Calculated properties

- cubic Al₇Mo [Pm3̄], point defect Cᵢ⁰, 32-atom cell, from the pure elements: optB86b-vdW (remark: doubtful: it includes the strain energy of another functional's geometry) formation enthalpy 1.24 eV
- cubic ordered Al₀.₇₅In₀.₂₅P [P4̄3m], point defect V_P⁰, 32-atom cell, from the pure elements: PET-OMat-S (machine-learned potential) formation enthalpy 3.16 eV
- trigonal MgCdZn₄O₆ [P3m1], point defect V_Zn⁰ (site 2 of 4), 36-atom cell, from the pure elements: DFT-PBE formation enthalpy 5.22 eV
- trigonal CaMg₂As₂ [P3̄m1], point defect Ca_Mg⁰, 30-atom cell, from the pure elements: DFT-PBEsol (remark: doubtful: it includes the strain energy of another functional's geometry) formation enthalpy -0.25 eV
- LiHg [R-3m], neutral Li vacancy, 32-atom cell, Li-rich: PBE+D3 (remark: doubtful: it includes the strain energy of another functional's geometry) formation enthalpy 1.02 eV
- LiSbTe2 [R-3m], neutral Li vacancy, under -1% of biaxial strain in the (0001) plane (on the ordered crystal's own axes), 28-atom cell, from the pure elements: DFT-PBE formation enthalpy 1.61 eV
- TaWSi4 [C2/m], neutral W vacancy, 36-atom cell, from the pure elements: PET-OMAD-S (machine-learned potential) formation enthalpy 3.72 eV
- rock-salt YSb [Fm-3m], neutral Li interstitial, 32-atom cell, Y-rich: LAK (remark: doubtful: it includes the strain energy of another functional's geometry) formation enthalpy 0.40 eV
- tetragonal In₆P₃As₂Sb [P4̄m2], point defect Sb_As⁰, 24-atom cell, from the pure elements: MACE-MPA-0 (machine-learned potential) formation enthalpy 0.47 eV
- FeSi-type PtAl, point defect V_Pt⁰, 32-atom cell, Al-rich: DFT-PBEsol formation enthalpy 0.09 eV
- ScNbS2Se2 [P3m1], neutral S-on-Se antisite (next to 3 Sc), 24-atom cell, from the pure elements: PBE+D3(BJ) formation enthalpy -0.13 eV
- hexagonal ordered MoS₁.₅Se₀.₅ [P6̄m2], point defect V_S⁰ (site 1 of 3), 36-atom cell, from the pure elements: MACE-MPA-0 (machine-learned potential) (remark: doubtful: it includes the strain energy of another functional's geometry) formation enthalpy 2.38 eV
- rhombohedral ordered Sn₀.₂₅Si₀.₂₅Ge₀.₅ [R3m], point defect V_Sn⁰ (site 1 of 2), 32-atom cell, from the pure elements: PET-OMat-S (machine-learned potential) formation enthalpy 1.71 eV
- WNbSi4 [C2/m], neutral W-on-Nb antisite, 36-atom cell, from the pure elements: DFT-PBE formation enthalpy 0.41 eV
- trigonal PdTeSe [P3m1], point defect Pdᵢ⁰, 27-atom cell, from the pure elements: DFT-PBEsol formation enthalpy 0.54 eV
- tetragonal Ba₂TiNbO₆ [P4/mmm], point defect Hᵢ⁰, 30-atom cell, from the pure elements: optB88-vdW (remark: doubtful: it includes the strain energy of another functional's geometry) formation enthalpy 1.66 eV